1. ScZrN2 [R-3m]: PBEsol energy of formation -2.0 eV/atom